Q: What does r²SCAN give for an O atom (bonded to 2 In and 2 Zn at 2.09 to 2.28 Å) in a-InGaZnO4 at a low density of 5.24 g/cm³ (melt-quench model no. 7, without defects) (remark: such values missed their lab check; a learned potential made the glass)?
A: The oxygen-17 quadrupolar coupling C_Q is -2.28 MHz and the EFG asymmetry parameter η is 0.51.

Task: estimate the HSE06 on r²SCAN geometries result for an O atom (bonded to 2 In, 1 Ga and 1 Zn; 2.64 Å from the defect) at an O vacancy holding one H (charge +1; as H on metal; the missing O was bonded to 2 In and 1 Zn; nearest metals In at 1.9 Å, Zn at 2.3 Å, In at 2.6 Å, Ga at 2.9 Å and Ga at 3.3 Å) in amorphous mixed oxide of indium, gallium and zinc in the atomic proportions 3:2:1 (remark: such values missed their lab check; a learned potential made the glass; includes a lasting rearrangement of the glass).
Answer: oxygen-17 quadrupolar coupling C_Q -3.78 MHz

Task: estimate the r²SCAN result for an O atom (bonded to 3 In at 2.03 to 2.13 Å) in amorphous mixed oxide of indium, gallium and zinc in the atomic proportions 4:1:1 (melt-quench model no. 3, without defects) (remark: such values missed their lab check; a learned potential made the glass).
Answer: oxygen-17 quadrupolar coupling C_Q 5.82 MHz and EFG asymmetry parameter η 0.73

Task: estimate the r²SCAN result for an O atom (of a hydroxyl; neighbours Zn at 1.94 Å (which has 4 O), In at 2.23 Å (6 O), Ga at 2.33 Å (5 O); H at 0.980 Å; 0.98 Å from the defect) at interstitial H (charge -1; as a hydroxyl; nearest metals Zn at 2.5 Å, Ga at 2.9 Å, In at 2.9 Å, Ga at 2.9 Å and In at 3.0 Å) in amorphous In-Ga-Zn oxide (In:Ga:Zn = 3:1:2) (remark: such values missed their lab check; a learned potential made the glass; it may ionize in a larger cell; metals trap two of the electrons, and in HSE06 such forms are almost never as stable as charge +1).
Answer: oxygen-17 quadrupolar coupling C_Q -5.39 MHz and EFG asymmetry parameter η 0.54